r²SCAN gives Ta at the Si position in β-Si3N4 [#176] (M_tot = 1 μ_B at q = 0, M_tot = 0 μ_B at q = -1) (remark: the spin is unsure; this method missed its lab check) an acceptor ionization energy (0/1−) of 3.68 eV and a (0/1−) defect level below the bottom of the conduction band of 1.30 eV.
rev-vdW-DF2 predicts that CH3CHC/TaSi2(10-12) (Si-terminated) has a net Bader charge of the adsorbate of -1.42 e, a work function shift on adsorption at 1 adsorbate per 1.53 nm² of -0.29 eV and a maximum harmonic vibrational wavenumber of the adsorbate of 3017 cm^-1.
GGA-PBEsol gives the polar Pca2₁ phase of HfO2 with 6.25 cat.% Sm and compensating vacancies on 1.56% of O sites (cell and ions relaxed to zero stress, single Hf30Sm2O63 SQS cell, single-domain state, 1 along the long axis, 3 along P measured from the fluorite phase) (remark: not checked against measurements) a second-order elastic constant C44 of 85 GPa, a second-order elastic constant C55 of 79 GPa and a second-order elastic constant C66 of 116 GPa.
LC-ωPBE-D3(BJ)/SMD//B3LYP-D4 predicts that the aqueous cleavage of the Si-H bond of SiF3-H by OH⁻ (3 further explicit waters, etchant at 1 mol/L, associative path) (remark: this method missed its lab check) has a Gibbs energy of activation at 25 °C taken as the largest increase from the reactants or any preceding minimum of 94.8 kJ/mol and a log10 of the Eyring rate constant per bond (s⁻¹) at 25 °C and 1 M etchant of -3.8.
harmonic transition-state theory on r2SCAN+rVV10//rev-vdW-DF2 predicts that the elementary step SiIOC(CH3)(CHC(CH3)(O))* → SiOC(CH3)(CHC(CH3)(O))* + I* over the Si-terminated CoSi2(111) slab (remark: the same calculation in rev-vdW-DF2 missed its lab check on barriers) has a log10 of the forward rate coefficient in s⁻¹ at 200 °C of 4.7, a log10 of the forward rate coefficient in s⁻¹ at 300 °C of 6.1, a log10 of the forward rate coefficient in s⁻¹ at 400 °C of 7.0 and a log10 of the site-normalized backward rate constant in s⁻¹ at unit coverages, 300 °C of 4.2.
r2SCAN+rVV10 predicts that a full inhibitor layer of trimethylamine (bound by NMe3 → C3H8N* + ½ H2) on Ru (0001), bare (1.57 nm² periodic slab, molecular surface concentration 3.2 nm⁻²) (remark: this method missed its lab check on layers' densities and losses) has a mean energy of reaction per molecule of -0.95 eV and an energy change on re-adsorption of the most loosely bound inhibitor molecule of -0.52 eV.
r2SCAN+rVV10 predicts that a W atom (in F4W; bonded to 4 F, and to 2 N of the surface) of reacted WF6 (split into F4W (on Al and N) and 2 × F (on Al)) on clean AlN(10-10) (areal coverage of 1.08 per square nanometer) (remark: other products may be lower) has a shortest W–F bond length of 1.83 Å, a length of the longest tungsten–fluorine bond of 2.26 Å, a d(W–N_surf) of 1.85 Å and a perpendicular height above the outermost heavy atom of the adsorbate-free substrate of 1.4 Å.
r²SCAN gives a Cl interstitial in GaN a QTAIM charge of the Cl atom with the defect in the +1 charge state of -0.17 e and a QTAIM charge of the Cl atom with the defect in the -1 charge state of -0.74 e.
r²SCAN predicts that orthorhombic Ti2Sn3 [#64] (r2SCAN-relaxed structure, a < c < b) has a Fermi velocity averaged over the Fermi surface of 3.48 ×10⁵ m/s.
HSE gives Ga at the Ti position in rutile TiO2 (charge 0, spin 1/2, about C1 symmetry, nucleus: O with 3 Ti at 1.93 to 2.02 Å, 2.75 Å from the atom with the most spin, mean of 2 alike) a p-projected spin magnetization within the atom's PAW sphere of 0.024 electrons.
rev-vdW-DF2 predicts that the band of the scissor of SiH2 bonded to C and Si (one mode per cell) at the reacting site after the step SiH3CH3(g) → SiH2CH3* + H* (at two bonded surface atoms (bare Si and bare Si)) on H-terminated Si(110) (apart from the reaction site) (cell covering 1.3 square nanometres) (remark: not checked against measurements; the product may have lower forms) has an out-of-plane IR intensity per cell of 0.1 km/mol.
r2SCAN (VASP) gives Tl on Si's site at the stacking fault (4,1) on (0001) in SiC [P63mc] (4H polytype, Zhdanov numbers counted towards the Si face, charge -1, relative to its hexagonal site in the bulk on the polar fault's lower-energy side) (remark: not checked against measurements; uncertain by about 0.005 eV from the potential step across the fault) an E_site at d = 0.3 Å from the fault center (cation-face side, cubic layer) of 0.019 eV, a segregation energy E_seg (negative if favorable) in locally cubic stacking, 2.2 Å from the fault center on the anion-face side of 0.089 eV, a relative energy of the site with local hexagonal stacking 2.8 Å from the fault midplane on the cation-face side of -0.071 eV, a segregation energy E_seg (negative if favorable) in locally cubic stacking, 4.7 Å from the fault center on the anion-face side of 0.162 eV and a segregation energy E_seg (negative if favorable) in locally cubic stacking, 9.8 Å from the fault center on the anion-face side of 0.160 eV.
r2SCAN+rVV10//rev-vdW-DF2 gives an adlayer of MoCp on Mo(110) (1.75 nm² of surface per periodic cell) (remark: not checked against measurements; at best metastable in rev-vdW-DF2; a forced packing, past saturation) a ΔEf per adsorbate at 4.6 nm^-2 vs. Mo(s), CH4(g), H2(g), mean of 5.76 eV.
r2SCAN + T-matrix and Boltzmann transport predicts that C at the Sb position in GaSb (-1 charge state, 1 × 10²⁰ defects per cm³, excluding phonon scattering by free carriers) (remark: this method missed its lab check on dopants that give free carriers; the defect's scattering is probably a little low) has a κL at 200 K of 29.7 W/(m·K), a κL at 400 K of 16.9 W/(m·K) and a κL at 600 K of 11.6 W/(m·K).
HSE06 (partly with r2SCAN force constants) + T-matrix gives interstitial Mg in C [Fd-3m] (neutral) (remark: not checked against measurements; from a small supercell, whose images affect the defect strongly) a ν_res for phonon scattering of 8.7 THz.
r2SCAN+rVV10//rev-vdW-DF2 predicts that the reaction BCl3* → BCl2* + Cl* on Ni(111) (remark: not checked against measurements) has a ΔE of reaction with adsorbates at infinite separation of -0.77 eV.